BeCdSn2As4 in I-4; Meep, on r2SCAN+rVV10 with the gap of HSE06; polarization extinction ratio (PER) of the wire grid at 365 nm: 28.7 dB; wire-grid polarizer transmittance at 365 nm: 64 %